At the PBEsol on rescaled r2SCAN geometries level, the Ni-S pair (Ni on Cu's site and S on Cu's site) in Cu (Fm-3m) (108-site supercell, 4.40 Å apart, on lattice sites 4.37 Å apart, sharing 2 host neighbours) (remark: the same calculation in r2SCAN missed its lab check on indium's pairs in Cu and Ag) shows a binding energy of the complex (positive if association is favoured) of 0.012 eV.